Q: What does r2SCAN+U+rVV10 give for cubic Fr$_2$NaMoBr$_6$ (No. 225)?
A: The modulus of the Mo atomic spin moment with SO coupling is 2.31 Bohr magnetons.

Task: estimate the r²SCAN result for orthorhombic SrNi$_2$B$_2$ (No. 63).
Answer: formation energy from the elements -0.4 eV atom⁻¹

Q: What does r2SCAN+U give for tetragonal CsNa$_2$MnO$_4$ (No. 121)?
A: The formation energy relative to the convex hull is 30 meV atom⁻¹ and the volumetric mass density is 3.75 g cm⁻³.

Task: estimate the r²SCAN result for orthorhombic TiFeAs (No. 62).
Answer: orbital-resolved DOS at E$_F$ for Ti 3d (eV⁻¹ per Ti atom) 0.80, orbital-resolved DOS at E$_F$ for Fe 3d (eV⁻¹ per Fe atom) 0.56, orbital-resolved DOS at E$_F$ for As 4s (eV⁻¹ per As atom) 0.007 and orbital-resolved DOS at E$_F$ for As 4p (eV⁻¹ per As atom) 0.064